Simulation summary

r2SCAN meta-GGA gives Ca4Ag2AuZn (R-3m) a width of the hyperbolic frequency range of 0.00 eV and an interband ε2 averaged over 800–2500 nm of 8.9.